Computed values

Within rMS-RPBEl, I substituting for Te in Te [Pm-3m] (1 in 64) (remark: doubtful: it includes the strain energy of another functional's geometry) is found to have a substitution energy of 0.49 eV.
Within GGA-PBEsol, the (101) tetragonal Ca1 Ir2 Zn4 surface [I4/mmm] (12.3 Å film) is found to have a density of states within about 0.2 eV of the Fermi level of 0.581 states/eV per atom.
Neutral antisite Zr on the Hf sublattice (ZrHf) in tetragonal Ag1 Au1 Hf1 Zr1 [P4mm] (32-atom cell) was studied in LDA, where its density of states within about 0.4 eV of the Fermi level equals 0.529 states/eV per atom.
Cu7Ag [P-6m2] was studied in SCAN (remark: doubtful: it includes the strain energy of another functional's geometry), where its energy of formation equals 0.07 eV/atom.
Within HSE, a neutral native Tl interstitial (Tlᵢ) in cubic F6 Li1 Sc1 Tl2 [Fm3̄m] (40-atom cell, from the pure elements) (remark: doubtful: it includes the strain energy of another functional's geometry) is found to have a defect formation energy of 5.32 eV.
Within GGA-PBEsol, a Mn-on-Nb substitution (MnNb) in M-fergusonite LuNbO₄ (1 in 4) is found to have a net spin moment of the cell of 2 μB and a largest spin moment on one atom of 1.500 μB.
Within HISS, the (100) tetragonal Ag1 Ba1 F1 S1 surface [P4/nmm] (8.4 Å film) is found to have an electron affinity of 2.00 eV.
Se substituting for Sb (next to 4 Ga) in InGa4As2Sb3 [Cm] (1 in 9) was studied in r²SCAN (remark: doubtful), where its substitution energy equals -0.02 eV.
Ga substituting for Ti in Cr2TiO4 [C2/c] (1 in 4) was studied in r²SCAN, where its lattice constant a equals 8.196 Å, its lattice constant b equals 8.152 Å, its lattice constant c equals 6.240 Å, its mean distance from the doped site to its 4 nearest neighbours equals 1.869 Å and its change in volume per atom equals -9.939 %.
A Se-on-Te substitution (SeTe) (3-fold site) in triclinic Ba1 Cd2 Cs2 Te4 [P1̄] (1 in 12) was studied in TPSS (remark: doubtful: it includes the strain energy of another functional's geometry), where its substitution energy equals -0.29 eV.
Within GGA-PBEsol, Ba2MgAg2 [P4/mbm] is found to have a density of states within about 0.4 eV of the Fermi level of 0.743 states/eV per atom.
A Sb-on-Ge substitution (SbGe) (next to 1 Ge, 4 Hf and 4 Ta) in monoclinic Ge4 Hf2 Ta3 [P2₁/c] (1 in 16) was studied in PET-OMat-S (machine-learned potential), where its substitution energy equals 1.35 eV.